Calculated properties

| crystal | symmetry | method | result |
|---|---|---|---|
| Zr4Zn3 | I4/mmm | r2SCAN | intensity reflection coefficient at 450 nm 55 %; intensity reflection coefficient at 550 nm 57 %; intensity reflection coefficient at 633 nm 56 %; intensity reflection coefficient at 650 nm 56 % |
| Fe3MgC | R-3m, no. 166 | r2SCAN | volume 12 Å^3/atom |